DFT results

crystal, space group, case, theory, V/N [Å^3/atom]
InAg, No. 187, under uniaxial strain of +0.75% in the [11-20] direction, PET-MAD-S 1.6 (machine-learned potential), 21